crystal, method, shortest bond from adsorbate O to surface Cu [Å], shortest bond from adsorbate C to surface Cu [Å], O-C bond length within the adsorbate [Å], longest C-C bond length within the adsorbate [Å]
cyclic CH(O)CH2CHCHCHCHCH2CH adsorbed on the Cu(111) surface, rev-vdW-DF2, 2.00, 2.03, 1.42, 1.53